Compound & Symmetry & System & Method & Remark & Pairing energy (energy cost of separating the pair) for S$_{\mathrm{O}}^{••••}$ + Sr$_{\mathrm{Hf}}^{×}$ → (S$_{\mathrm{O}}$-Sr$_{\mathrm{Hf}}$)$^{••••}$ [eV] \\
\hline
monoclinic HfO2 & P21/c & S on O's site next to Sr on Hf's site & HSE06 hybrid DFT & S_O–Sr_Hf(+4) may not be converged; the host may rearrange around Sr_Hf(0) & 3.73 \\